When tetragonal Ga2Ni4FeMn (space group P4/mmm) (uniaxial strain ε = +2% along [001]) is calculated with AM05, the net magnetization is 0.9 Bohr magnetons per atom.
When tetragonal In2Cu9Ge (space group P4/mmm) is calculated with WC, the density of states within about 0.4 eV of the Fermi energy is 0.305 states/eV per atom.
When cubic PtFe (space group Pm-3m) is calculated with SCAN (remark: not the ground state), the net magnetization is 1.8 Bohr magnetons per atom. When PtFe (L1_0, P4/mmm) is measured, the saturation moment per atom is 1.7 μB (approximate value, magnetometry).
We ran HSE06 hybrid DFT on tetragonal Al5NiIrRu3 (space group P4mm) and found that its calculated energy gap is 0.0 eV.